HSE predicts that the tantalum chromium tungsten nitride Ta4Cr3WN4 (space group I4mm) has a density of electronic states g(E) within roughly 0.4 eV on either side of the Fermi level of 0.261 states/eV per atom, a Hill-averaged shear modulus GH of 206.7 GPa, a VRH-averaged elastic modulus E of 514.6 GPa, a ΔE_mix vs. P4/nmm TaCrN and P4/nmm TaWN of 3.810 meV per atom, a Poisson's ratio (Hill) of 0.245 and a longitudinal acoustic velocity (polycrystalline average) of 6.667 km/s. r²SCAN predicts that the calcium iridium phosphide CaIrP (space group P2_13) has a density of electronic states g(E) within roughly 0.4 eV on either side of the Fermi level of 0.231 states/eV per atom. MS-PBEl gives Fe_Ni in magnesium nickel phosphide MgNi2P2 (space group I4/mmm) (site fraction 1/10) a density of electronic states g(E) within roughly 0.4 eV on either side of the Fermi level of 0.441 states/eV per atom. r2SCAN+D3(BJ) predicts that the platinum palladium germanide Pt2PdGe (space group C2/m) has a density of electronic states g(E) within roughly 0.4 eV on either side of the Fermi level of 0.285 states/eV per atom. GGA-PBEsol predicts that neutral H_i in SrPtGa6 intermetallic (space group P4/mmm) (calculated in a cell of 32 atoms) has a density of electronic states g(E) within roughly 0.4 eV on either side of the Fermi level of 0.283 states/eV per atom. HSEsol predicts that a neutral Cu vacancy in CuInSn2 (space group P4/mmm) (32-atom cell) has a density of electronic states g(E) within roughly 0.4 eV on either side of the Fermi level of 0.350 states/eV per atom. TM predicts that neutral V_La in La2Pd4Zn3In intermetallic (space group P-4m2) (calculated in a cell of 30 atoms) has a density of electronic states g(E) within roughly 0.4 eV on either side of the Fermi level of 0.567 states/eV per atom. MS-B86bl predicts that the barium calcium rhodium germanide BaCaRh6Ge4 (space group P6/mmm) (remark: doubtful) has a density of electronic states g(E) within roughly 0.4 eV on either side of the Fermi level of 0.396 states/eV per atom.